| compound | symmetry | system | functional | calculated maximum gap around the Fermi energy [eV] | calculated E_gap (HOMO-LUMO) [eV] |
|---|---|---|---|---|---|
| SnGe2Si3N8 | R-3m, rhombohedral | neutral antisite Sn on the Si sublattice, 28-atom cell | HSE06 | 3.222 | 3.222 |